Computed values

crystal, system, functional, remark, log10 of the ratio of the uptake rate on Cu(111) to that on HfO2 at 150 °C, log10 of the ratio of the uptake rate on Cu(111) to that on HfO2 at 250 °C
bare Cu(111) versus amorphous HfO2 with 6.7 OH per nm², "initial uptake of tetrakis(tert-butoxo)hafnium after the inhibitor (dimethylamino)trimethylsilane (100 Pa; a full layer wherever it stays), precursor at 10 Pa", transition-state theory on r2SCAN+rVV10 (no better than guessing on published processes), "this method missed its lab check on sticking probabilities; first steps on ideal surfaces, not a film's selectivity; one patch of a glass that a learned potential made; this approach missed its lab check on selectivity; uptake on HfO2 is rough", 17.8, 15.8